Relaxed structures from a DFT study of Mn substituting for Al at the coincidence interface of RuAl(110) with Ti(0001)

They can include metastable forms and reference structures, such as a clean host or a free molecule. Learned potentials proposed many of the starting structures, and made any amorphous part.

A periodic cell (Al59MnRu60Ti72, net moment 2.2 μB), relaxed in r2SCAN with the first 38 atoms held:
192
Lattice="8.9482 4.2182 0 -2.9827 12.6547 0 -0.1492 -0.9537 22.2344" pbc="T T T"
Ti 2.856 1.254 19.24
Ti 2.778 13.701 19.25
Ti -0.05 1.439 19.283
Ti -1.22 3.969 19.327
Ti 4.975 8.47 19.323
Ti 6.72 10.925 19.283
Ti 3.974 11.203 19.319
Ti 5.659 13.474 19.33
Ti 6.041 5.853 19.366
Ti 3.259 6.085 19.406
Ti 0.498 6.358 19.377
Ti 2.273 8.807 19.404
Ti -0.477 9.043 19.405
Ti 7.348 3.346 19.546
Ti 4.458 3.516 19.536
Ti 1.592 3.727 19.467
Ti 1.17 11.446 19.471
Ti -1.696 11.624 19.53
Ru 5.856 7.551 21.419
Ru 5.816 11.782 21.43
Ru -0.094 3.385 21.458
Ru 2.894 3.369 21.535
Ru -0.136 7.584 21.454
Ru 2.866 7.565 21.456
Ru -0.166 11.747 21.544
Ru 2.815 11.728 21.479
Ru -0.139 -0.886 21.566
Ru 5.859 3.344 21.566
Al 1.38 1.241 21.705
Al 4.337 1.221 21.696
Al -1.605 5.46 21.748
Al 4.301 13.88 21.736
Al 4.407 5.44 21.793
Al 7.379 5.45 21.752
Al 1.424 5.458 21.792
Al -1.681 9.682 21.786
Al 1.304 9.677 21.804
Al 4.324 9.673 21.759
Ru 0.035 2.196 1.518
Ru 3.006 2.186 1.504
Al 1.525 4.299 1.512
Al 4.505 4.293 1.54
Al 7.479 4.293 1.545
Ru 0.026 6.406 1.54
Ru 6.011 6.41 1.549
Al -1.483 8.51 1.496
Al 1.511 8.514 1.503
Al 4.506 8.516 1.495
Al 7.493 8.519 1.49
Ru 5.988 10.62 1.532
Al -1.479 12.733 1.539
Al 1.504 12.727 1.519
Al 4.482 12.725 1.493
Ru 2.989 14.83 1.514
Ru 5.964 14.831 1.538
Ru 3.024 6.406 1.562
Ru 0 10.62 1.565
Ru 3 10.621 1.554
Ru 0.019 0.074 3.631
Al 1.51 2.186 3.632
Al 4.493 2.183 3.644
Ru 0.029 4.299 3.615
Ru 3.009 4.288 3.634
Ru 5.99 4.286 3.639
Ru 0.019 8.51 3.615
Ru 3.007 8.513 3.615
Ru 5.996 8.517 3.611
Ru 0.017 12.733 3.632
Ru 3.003 12.733 3.624
Ru 5.983 12.724 3.612
Al 4.497 14.836 3.644
Al -1.465 6.404 3.666
Al 1.519 6.404 3.671
Al 4.509 6.405 3.673
Al 7.491 6.404 3.661
Al -1.483 10.618 3.675
Al 1.507 10.62 3.677
Al 4.496 10.62 3.671
Al 1.523 4.302 5.724
Al 4.504 4.298 5.742
Al 7.479 4.299 5.739
Al -1.473 8.517 5.722
Al 1.513 8.519 5.721
Al 4.504 8.517 5.713
Al 7.498 8.517 5.714
Al -1.484 12.729 5.727
Al 1.503 12.733 5.721
Al 4.498 12.731 5.716
Ru 0.037 2.19 5.753
Ru 3.013 2.191 5.765
Ru 0.029 6.413 5.774
Ru 3.009 6.408 5.776
Ru 5.997 6.406 5.768
Ru 0.013 10.624 5.784
Ru 3.004 10.626 5.781
Ru 5.994 10.625 5.772
Ru 2.997 14.842 5.769
Ru 5.973 14.839 5.768
Al 1.521 2.188 7.849
Mn 4.492 2.186 7.835
Ru 0.058 4.309 7.844
Ru 3.009 8.517 7.839
Ru 6.015 8.514 7.823
Ru 0 12.73 7.835
Ru 2.986 12.732 7.82
Ru 5.977 12.726 7.846
Ru 0.01 0.067 7.867
Ru 3.027 4.299 7.863
Ru 5.986 4.286 7.876
Al -1.455 6.408 7.89
Al 1.523 6.423 7.897
Al 4.509 6.41 7.875
Al 7.504 6.413 7.851
Ru 0.018 8.518 7.858
Al -1.494 10.607 7.897
Al 1.503 10.618 7.897
Al 4.508 10.609 7.887
Al 4.483 14.837 7.878
Al 4.559 8.504 9.818
Al 7.546 8.498 9.829
Al 4.434 12.726 9.829
Al 1.457 12.754 9.823
Al 1.568 4.303 9.881
Al 4.51 4.3 9.918
Al 7.469 4.29 9.914
Al -1.49 8.503 9.871
Al 1.531 8.51 9.869
Al -1.513 12.731 9.872
Ru 0.044 2.197 10.064
Ru 2.987 2.189 10.057
Ru 6.033 6.434 10.078
Ru 3.047 6.455 10.144
Ru 2.974 14.821 10.084
Ru 0.042 6.394 10.19
Ru 0.003 10.632 10.204
Ru 2.994 10.621 10.164
Ru 5.995 10.596 10.165
Ru 5.952 14.796 10.165
Ti 4.402 2.028 12.075
Ti 1.506 2.195 12.088
Ti 7.568 6.573 12.094
Ti 4.709 6.755 12.158
Ti 6.365 9.162 12.21
Ti 3.623 9.404 12.22
Ti 5.398 11.861 12.235
Ti 2.629 12.124 12.208
Ti 4.291 14.472 12.159
Ti -0.041 -0.115 12.34
Ti 0.221 4.727 12.281
Ti 1.917 7.005 12.312
Ti -0.825 7.29 12.329
Ti 0.926 9.75 12.306
Ti -1.836 10.021 12.287
Ti -0.157 12.351 12.258
Ti 6.002 4.288 12.38
Ti 3.095 4.5 12.366
Ti 2.89 1.295 14.51
Ti 0.046 1.518 14.528
Ti 3.877 11.079 14.549
Ti 5.551 13.453 14.54
Ti 2.736 13.71 14.505
Ti 7.393 3.37 14.639
Ti 4.53 3.587 14.643
Ti 1.676 3.809 14.621
Ti -1.146 4.033 14.58
Ti 6.174 5.944 14.56
Ti 3.369 6.145 14.613
Ti 0.552 6.354 14.643
Ti 5.001 8.462 14.581
Ti 2.209 8.699 14.62
Ti -0.586 8.958 14.598
Ti 6.672 10.821 14.591
Ti 1.089 11.347 14.606
Ti -1.701 11.593 14.632
Ti 4.332 1.959 16.975
Ti 1.469 2.179 16.987
Ti 7.586 6.614 16.986
Ti 4.798 6.862 17.019
Ti -0.788 7.388 17.021
Ti 6.473 9.25 17.017
Ti 3.679 9.508 16.999
Ti 0.886 9.74 17.04
Ti -1.916 9.952 17.038
Ti 5.329 11.849 16.975
Ti 2.516 12.054 17.01
Ti 4.204 14.396 17.002
Ti -0.133 -0.189 17.095
Ti 5.976 4.255 17.115
Ti 3.145 4.494 17.119
Ti 0.336 4.758 17.079
Ti 2.009 7.129 17.066
Ti -0.293 12.257 17.064

A periodic cell (Al59MnRu60Ti72, net moment 2.2 μB), relaxed in r2SCAN with the first 38 atoms held:
192
Lattice="8.9482 4.2182 0 -2.9827 12.6547 0 -0.1492 -0.9537 22.2344" pbc="T T T"
Ti 2.856 1.254 19.24
Ti 2.778 13.701 19.25
Ti -0.05 1.439 19.283
Ti -1.22 3.969 19.327
Ti 4.975 8.47 19.323
Ti 6.72 10.925 19.283
Ti 3.974 11.203 19.319
Ti 5.659 13.474 19.33
Ti 6.041 5.853 19.366
Ti 3.259 6.085 19.406
Ti 0.498 6.358 19.377
Ti 2.273 8.807 19.404
Ti -0.477 9.043 19.405
Ti 7.348 3.346 19.546
Ti 4.458 3.516 19.536
Ti 1.592 3.727 19.467
Ti 1.17 11.446 19.471
Ti -1.696 11.624 19.53
Ru 5.856 7.551 21.419
Ru 5.816 11.782 21.43
Ru -0.094 3.385 21.458
Ru 2.894 3.369 21.535
Ru -0.136 7.584 21.454
Ru 2.866 7.565 21.456
Ru -0.166 11.747 21.544
Ru 2.815 11.728 21.479
Ru -0.139 -0.886 21.566
Ru 5.859 3.344 21.566
Al 1.38 1.241 21.705
Al 4.337 1.221 21.696
Al -1.605 5.46 21.748
Al 4.301 13.88 21.736
Al 4.407 5.44 21.793
Al 7.379 5.45 21.752
Al 1.424 5.458 21.792
Al -1.681 9.682 21.786
Al 1.304 9.677 21.804
Al 4.324 9.673 21.759
Ru 0.036 2.193 1.52
Ru 3.008 2.183 1.501
Al 1.524 4.296 1.512
Al 4.505 4.292 1.537
Al 7.479 4.291 1.548
Ru 0.025 6.401 1.542
Ru 6.012 6.409 1.546
Al -1.484 8.507 1.496
Al 1.51 8.511 1.502
Al 4.506 8.515 1.494
Al 7.492 8.517 1.495
Ru 5.989 10.618 1.534
Al -1.48 12.73 1.538
Al 1.504 12.725 1.515
Al 4.482 12.724 1.494
Ru 2.99 14.829 1.516
Ru 5.962 14.83 1.542
Ru 3.021 6.405 1.556
Ru -0.001 10.615 1.563
Ru 3 10.618 1.552
Ru 0.019 0.076 3.638
Al 1.531 2.18 3.631
Al 4.493 2.18 3.647
Ru 0.03 4.286 3.622
Ru 3.009 4.29 3.626
Ru 5.987 4.294 3.639
Ru 0.015 8.505 3.615
Ru 3.005 8.51 3.612
Ru 5.992 8.507 3.616
Ru 0.019 12.72 3.625
Ru 3 12.722 3.62
Ru 5.981 12.721 3.615
Al -1.467 6.397 3.669
Al 1.515 6.4 3.67
Al 4.496 6.402 3.655
Al 7.49 6.401 3.657
Al -1.486 10.614 3.675
Al 1.506 10.613 3.674
Al 4.498 10.614 3.67
Al 4.484 14.833 3.661
Al 1.53 4.295 5.724
Al 4.497 4.29 5.737
Al 7.473 4.291 5.743
Al -1.472 8.505 5.723
Al 1.514 8.507 5.72
Al 4.497 8.512 5.712
Al 7.493 8.51 5.716
Al -1.477 12.723 5.727
Al 1.499 12.726 5.719
Al 4.49 12.726 5.719
Ru 0.019 2.181 5.766
Ru 2.995 2.182 5.751
Ru 0.032 6.399 5.78
Ru 3.018 6.404 5.768
Ru 5.997 6.403 5.771
Ru 0.015 10.61 5.776
Ru 2.999 10.616 5.773
Ru 5.989 10.615 5.779
Ru 2.997 14.84 5.764
Ru 5.982 14.836 5.777
Al 1.512 2.18 7.848
Al 4.475 2.171 7.848
Ru 0.048 4.29 7.833
Mn 7.486 6.398 7.838
Ru 3.013 8.513 7.84
Ru 6.008 8.505 7.818
Ru -0.01 12.711 7.845
Ru 2.979 12.723 7.828
Ru 5.981 12.722 7.845
Ru 0.005 0.068 7.862
Ru 3.023 4.299 7.868
Ru 5.993 4.3 7.875
Al -1.456 6.4 7.89
Al 1.541 6.411 7.897
Al 4.51 6.403 7.881
Ru 0.025 8.503 7.857
Al -1.476 10.596 7.896
Al 1.502 10.611 7.896
Al 4.486 10.626 7.887
Al 4.483 14.829 7.871
Al 4.553 8.499 9.823
Al 7.542 8.48 9.82
Al 1.451 12.734 9.833
Al 4.43 12.72 9.826
Al 1.564 4.289 9.873
Al 4.512 4.298 9.917
Al 7.47 4.287 9.917
Al -1.492 8.491 9.866
Al 1.53 8.498 9.872
Al -1.518 12.717 9.88
Ru 0.044 2.186 10.059
Ru 2.986 2.177 10.063
Ru 6.024 6.428 10.089
Ru 2.964 14.813 10.074
Ru 5.952 14.784 10.14
Ru 0.04 6.377 10.188
Ru 3.046 6.441 10.166
Ru 0 10.614 10.203
Ru 2.99 10.615 10.172
Ru 5.991 10.59 10.158
Ti 4.407 2.035 12.084
Ti 1.518 2.2 12.091
Ti 7.575 6.574 12.085
Ti 4.296 14.492 12.129
Ti 4.714 6.774 12.189
Ti 6.377 9.168 12.201
Ti 3.636 9.42 12.229
Ti 5.407 11.871 12.232
Ti 2.642 12.134 12.217
Ti 0.229 4.733 12.272
Ti 1.923 7.02 12.327
Ti -0.817 7.303 12.32
Ti 0.934 9.764 12.312
Ti -1.834 10.034 12.268
Ti -0.149 12.357 12.266
Ti -0.042 -0.102 12.352
Ti 6.002 4.302 12.381
Ti 3.095 4.518 12.358
Ti 2.893 1.302 14.51
Ti 0.051 1.527 14.534
Ti 5.554 13.464 14.531
Ti 2.746 13.723 14.5
Ti 7.393 3.374 14.637
Ti 4.528 3.599 14.64
Ti 1.683 3.82 14.619
Ti -1.142 4.038 14.576
Ti 6.186 5.95 14.566
Ti 3.372 6.152 14.621
Ti 0.552 6.363 14.643
Ti 5.01 8.474 14.589
Ti 2.217 8.71 14.624
Ti -0.585 8.966 14.59
Ti 6.679 10.827 14.586
Ti 3.884 11.088 14.556
Ti 1.096 11.36 14.611
Ti -1.693 11.597 14.63
Ti 4.336 1.964 16.976
Ti 1.471 2.185 16.987
Ti 7.587 6.618 16.987
Ti 4.801 6.865 17.022
Ti -0.785 7.393 17.02
Ti 6.476 9.256 17.016
Ti 3.68 9.512 17.002
Ti 0.887 9.745 17.04
Ti -1.915 9.955 17.034
Ti 5.334 11.853 16.974
Ti 2.519 12.06 17.012
Ti 4.207 14.397 16.999
Ti -0.131 -0.186 17.094
Ti 5.977 4.258 17.114
Ti 3.147 4.497 17.119
Ti 0.339 4.762 17.078
Ti 2.011 7.134 17.068
Ti -0.292 12.261 17.064

A periodic cell (Al59MnRu60Ti72, net moment 2.7 μB), relaxed in r2SCAN with the first 38 atoms held:
192
Lattice="8.9482 4.2182 0 -2.9827 12.6547 0 -0.1492 -0.9537 22.2344" pbc="T T T"
Ti 2.856 1.254 19.24
Ti 2.778 13.701 19.25
Ti -0.05 1.439 19.283
Ti -1.22 3.969 19.327
Ti 4.975 8.47 19.323
Ti 6.72 10.925 19.283
Ti 3.974 11.203 19.319
Ti 5.659 13.474 19.33
Ti 6.041 5.853 19.366
Ti 3.259 6.085 19.406
Ti 0.498 6.358 19.377
Ti 2.273 8.807 19.404
Ti -0.477 9.043 19.405
Ti 7.348 3.346 19.546
Ti 4.458 3.516 19.536
Ti 1.592 3.727 19.467
Ti 1.17 11.446 19.471
Ti -1.696 11.624 19.53
Ru 5.856 7.551 21.419
Ru 5.816 11.782 21.43
Ru -0.094 3.385 21.458
Ru 2.894 3.369 21.535
Ru -0.136 7.584 21.454
Ru 2.866 7.565 21.456
Ru -0.166 11.747 21.544
Ru 2.815 11.728 21.479
Ru -0.139 -0.886 21.566
Ru 5.859 3.344 21.566
Al 1.38 1.241 21.705
Al 4.337 1.221 21.696
Al -1.605 5.46 21.748
Al 4.301 13.88 21.736
Al 4.407 5.44 21.793
Al 7.379 5.45 21.752
Al 1.424 5.458 21.792
Al -1.681 9.682 21.786
Al 1.304 9.677 21.804
Al 4.324 9.673 21.759
Ru 0.036 2.192 1.522
Ru 3.004 2.183 1.506
Al 1.523 4.296 1.512
Al 4.503 4.29 1.536
Al 7.478 4.291 1.544
Ru 0.024 6.402 1.541
Ru 6.01 6.409 1.548
Al -1.485 8.507 1.496
Al 1.509 8.511 1.503
Al 4.503 8.514 1.493
Al 7.492 8.517 1.491
Ru 5.987 10.618 1.533
Al -1.48 12.729 1.539
Al 1.502 12.725 1.516
Al 4.479 12.723 1.494
Ru 2.988 14.828 1.516
Ru 5.961 14.828 1.542
Ru 3.022 6.404 1.561
Ru -0.001 10.615 1.564
Ru 2.999 10.617 1.553
Ru 0.016 0.069 3.632
Al 1.518 2.181 3.649
Al 4.49 2.177 3.648
Ru 0.026 4.294 3.618
Ru 3.007 4.292 3.628
Ru 5.986 4.288 3.632
Ru 0.015 8.505 3.615
Ru 3.004 8.508 3.614
Ru 5.992 8.512 3.61
Ru 0.015 12.72 3.627
Ru 2.998 12.719 3.621
Ru 5.977 12.72 3.613
Al -1.469 6.399 3.669
Al 1.513 6.4 3.672
Al 4.504 6.401 3.673
Al 7.488 6.401 3.661
Al -1.486 10.612 3.675
Al 1.504 10.612 3.678
Al 4.493 10.613 3.672
Al 4.482 14.831 3.66
Al 1.521 4.292 5.725
Al 4.499 4.292 5.737
Al 7.471 4.289 5.739
Al -1.477 8.507 5.718
Al 1.508 8.509 5.719
Al 4.497 8.511 5.711
Al 7.487 8.512 5.715
Al -1.483 12.722 5.729
Al 1.498 12.723 5.72
Al 4.49 12.721 5.72
Ru 0.022 2.182 5.757
Ru 3.002 2.181 5.756
Ru 0.025 6.409 5.783
Ru 3.004 6.408 5.777
Ru 5.988 6.403 5.765
Ru 0.012 10.605 5.784
Ru 2.996 10.608 5.784
Ru 5.988 10.618 5.776
Ru 2.998 14.834 5.76
Ru 5.978 14.831 5.772
Al 1.51 2.178 7.843
Al 4.487 2.177 7.848
Ru 0.036 4.291 7.84
Ru 5.986 8.505 7.825
Ru -0.009 12.719 7.846
Ru 2.987 12.72 7.829
Ru 5.99 12.721 7.846
Ru 0.005 0.059 7.869
Ru 3.021 4.291 7.864
Ru 5.986 4.288 7.881
Al -1.465 6.393 7.889
Al 1.525 6.391 7.906
Al 4.497 6.398 7.879
Al 7.482 6.394 7.854
Ru 0.038 8.502 7.878
Ru 2.978 8.507 7.861
Al -1.483 10.608 7.896
Al 1.491 10.617 7.908
Al 4.492 10.613 7.883
Al 4.484 14.828 7.871
Al 4.526 8.492 9.835
Al 7.521 8.48 9.821
Al 1.453 12.743 9.828
Al 4.441 12.723 9.824
Al 1.562 4.272 9.866
Al 4.514 4.284 9.917
Al 7.465 4.278 9.923
Al -1.482 8.492 9.879
Al -1.526 12.73 9.881
Mn 1.517 8.493 9.969
Ru 0.033 2.19 10.059
Ru 2.987 2.174 10.057
Ru 6.017 6.427 10.09
Ru 2.979 10.621 10.148
Ru 2.968 14.807 10.08
Ru 5.952 14.786 10.147
Ru 0.032 6.355 10.165
Ru 3.033 6.411 10.152
Ru -0.008 10.642 10.199
Ru 5.979 10.588 10.163
Ti 4.404 2.043 12.086
Ti 1.513 2.202 12.082
Ti 7.576 6.581 12.097
Ti 4.3 14.494 12.133
Ti 4.723 6.778 12.182
Ti 6.39 9.182 12.208
Ti 3.661 9.456 12.231
Ti 5.432 11.893 12.227
Ti 2.654 12.143 12.201
Ti 0.238 4.742 12.253
Ti 1.949 7.045 12.324
Ti -0.788 7.318 12.309
Ti 0.958 9.761 12.298
Ti -1.816 10.048 12.264
Ti -0.146 12.366 12.261
Ti -0.039 -0.101 12.352
Ti 6 4.304 12.382
Ti 3.097 4.523 12.352
Ti 2.896 1.308 14.512
Ti 0.058 1.53 14.533
Ti 3.891 11.103 14.548
Ti 5.567 13.474 14.531
Ti 2.749 13.726 14.498
Ti 7.395 3.379 14.639
Ti 4.532 3.602 14.642
Ti 1.684 3.821 14.613
Ti -1.131 4.047 14.574
Ti 6.189 5.953 14.567
Ti 3.381 6.157 14.62
Ti 0.566 6.366 14.637
Ti 5.018 8.476 14.582
Ti 2.224 8.715 14.623
Ti -0.571 8.978 14.585
Ti 6.686 10.836 14.581
Ti 1.103 11.363 14.6
Ti -1.691 11.603 14.635
Ti 4.338 1.965 16.977
Ti 1.474 2.186 16.986
Ti 7.591 6.622 16.988
Ti 4.802 6.867 17.023
Ti -0.782 7.394 17.016
Ti 6.479 9.257 17.015
Ti 3.684 9.513 17.002
Ti 0.889 9.748 17.043
Ti -1.912 9.956 17.033
Ti 5.336 11.855 16.973
Ti 2.519 12.06 17.008
Ti 4.209 14.399 16.997
Ti -0.129 -0.184 17.095
Ti 5.979 4.26 17.115
Ti 3.148 4.499 17.117
Ti 0.341 4.765 17.073
Ti 2.012 7.136 17.069
Ti -0.288 12.262 17.064

A periodic cell (Al59MnRu60Ti72, net moment 1.9 μB), relaxed in r2SCAN with the first 38 atoms held:
192
Lattice="8.9482 4.2182 0 -2.9827 12.6547 0 -0.1492 -0.9537 22.2344" pbc="T T T"
Ti 2.856 1.254 19.24
Ti 2.778 13.701 19.25
Ti -0.05 1.439 19.283
Ti -1.22 3.969 19.327
Ti 4.975 8.47 19.323
Ti 6.72 10.925 19.283
Ti 3.974 11.203 19.319
Ti 5.659 13.474 19.33
Ti 6.041 5.853 19.366
Ti 3.259 6.085 19.406
Ti 0.498 6.358 19.377
Ti 2.273 8.807 19.404
Ti -0.477 9.043 19.405
Ti 7.348 3.346 19.546
Ti 4.458 3.516 19.536
Ti 1.592 3.727 19.467
Ti 1.17 11.446 19.471
Ti -1.696 11.624 19.53
Ru 5.856 7.551 21.419
Ru 5.816 11.782 21.43
Ru -0.094 3.385 21.458
Ru 2.894 3.369 21.535
Ru -0.136 7.584 21.454
Ru 2.866 7.565 21.456
Ru -0.166 11.747 21.544
Ru 2.815 11.728 21.479
Ru -0.139 -0.886 21.566
Ru 5.859 3.344 21.566
Al 1.38 1.241 21.705
Al 4.337 1.221 21.696
Al -1.605 5.46 21.748
Al 4.301 13.88 21.736
Al 4.407 5.44 21.793
Al 7.379 5.45 21.752
Al 1.424 5.458 21.792
Al -1.681 9.682 21.786
Al 1.304 9.677 21.804
Al 4.324 9.673 21.759
Ru 0.039 2.2 1.522
Ru 3.008 2.19 1.505
Al 1.527 4.303 1.509
Al 4.507 4.297 1.536
Al 7.482 4.298 1.542
Ru 0.027 6.41 1.54
Ru 6.013 6.416 1.547
Al -1.481 8.514 1.496
Al 1.515 8.518 1.504
Al 4.508 8.52 1.495
Al 7.492 8.523 1.488
Ru 5.99 10.626 1.532
Al -1.474 12.736 1.536
Al 1.506 12.731 1.516
Al 4.483 12.729 1.494
Ru 2.992 14.834 1.516
Ru 5.964 14.835 1.542
Ru 3.025 6.412 1.561
Ru 0.002 10.621 1.564
Ru 3.002 10.625 1.553
Ru 0.028 0.08 3.626
Al 1.525 2.194 3.648
Ru 0.03 4.306 3.61
Ru 3.012 4.303 3.623
Ru 5.994 4.299 3.629
Ru 0.022 8.517 3.615
Ru 3.012 8.521 3.615
Ru 6 8.525 3.612
Ru 0.022 12.734 3.628
Ru 3.004 12.734 3.62
Ru 5.985 12.734 3.614
Al 4.496 2.191 3.65
Al -1.463 6.412 3.666
Al 1.521 6.414 3.669
Al 4.513 6.413 3.674
Al 7.496 6.412 3.66
Al -1.479 10.625 3.676
Al 1.511 10.626 3.677
Al 4.502 10.627 3.671
Al 4.489 14.844 3.662
Al 1.516 4.31 5.708
Al 4.507 4.309 5.725
Al 7.496 4.307 5.719
Al -1.465 8.526 5.722
Al 1.519 8.528 5.723
Al 4.512 8.53 5.717
Al 7.506 8.528 5.718
Al -1.478 12.743 5.736
Al 1.506 12.741 5.722
Al 4.499 12.743 5.722
Ru 0.034 2.2 5.756
Ru 3.011 2.205 5.761
Ru 0.035 6.423 5.773
Ru 3.016 6.417 5.775
Ru 6.001 6.417 5.769
Ru 0.02 10.632 5.781
Ru 3.009 10.634 5.777
Ru 6.001 10.638 5.774
Ru 5.987 14.849 5.773
Ru 3.007 14.857 5.767
Al 1.514 2.194 7.844
Al 4.492 2.191 7.848
Ru 3.018 8.534 7.842
Ru 6.032 8.537 7.831
Ru 2.994 12.739 7.834
Ru 5.995 12.74 7.85
Ru -0.002 0.082 7.882
Ru 0.074 4.322 7.859
Ru 3.024 4.324 7.861
Ru 6.002 4.309 7.867
Al -1.438 6.423 7.894
Al 1.53 6.439 7.892
Al 4.52 6.442 7.863
Al 7.511 6.43 7.852
Ru 0.026 8.533 7.859
Al -1.482 10.634 7.901
Al 1.51 10.635 7.898
Al 4.51 10.634 7.886
Ru 0 12.738 7.852
Al 4.497 14.839 7.876
Al 4.576 8.528 9.815
Al 7.573 8.529 9.848
Al 1.461 12.743 9.836
Al 4.454 12.724 9.831
Al 1.582 4.335 9.916
Ti 4.522 4.327 9.891
Al 7.46 4.3 9.948
Al -1.476 8.52 9.881
Al 1.542 8.537 9.863
Al -1.519 12.738 9.88
Ru 0.057 2.215 10.078
Ru 2.996 2.194 10.051
Ru 3.063 6.49 10.112
Ru 6.043 6.462 10.073
Ru 2.966 14.814 10.078
Ru 0.069 6.433 10.202
Ru 0.006 10.649 10.213
Ru 3.007 10.628 10.174
Ru 6.013 10.608 10.173
Ru 5.951 14.805 10.171
Ti 4.386 2.013 12.081
Ti 1.521 2.19 12.1
Ti 7.58 6.562 12.099
Ti 4.694 6.703 12.118
Ti 6.333 9.132 12.222
Ti 3.576 9.35 12.211
Ti 5.355 11.82 12.248
Ti 2.602 12.097 12.227
Ti 4.275 14.478 12.15
Ti -0.019 -0.115 12.342
Mn 3.107 4.454 12.291
Ti 0.207 4.719 12.305
Ti 1.867 6.925 12.283
Ti -0.872 7.253 12.349
Ti 0.884 9.69 12.305
Ti -1.862 10.002 12.305
Ti -0.168 12.334 12.263
Ti 5.967 4.292 12.411
Ti 2.882 1.245 14.535
Ti 0.054 1.521 14.524
Ti 5.522 13.428 14.538
Ti 2.727 13.707 14.499
Ti 7.39 3.358 14.633
Ti 1.708 3.822 14.613
Ti -1.148 4.014 14.58
Ti 6.191 5.945 14.594
Ti 3.363 6.072 14.581
Ti 4.977 8.437 14.575
Ti 2.201 8.649 14.604
Ti -0.61 8.934 14.606
Ti 6.651 10.798 14.6
Ti 3.857 11.042 14.558
Ti 1.074 11.312 14.611
Ti -1.714 11.572 14.645
Ti 4.495 3.584 14.664
Ti 0.518 6.351 14.671
Ti 4.329 1.954 16.978
Ti 1.468 2.18 16.982
Ti 7.58 6.61 16.998
Ti 4.783 6.848 17.009
Ti -0.799 7.382 17.03
Ti 6.467 9.239 17.011
Ti 3.67 9.503 16.999
Ti 0.884 9.722 17.032
Ti -1.922 9.945 17.043
Ti 5.321 11.843 16.977
Ti 2.512 12.053 17.008
Ti 4.203 14.394 17.001
Ti -0.136 -0.188 17.089
Ti 5.971 4.249 17.116
Ti 3.138 4.498 17.086
Ti 0.327 4.744 17.082
Ti 2.014 7.117 17.056
Ti -0.296 12.247 17.066
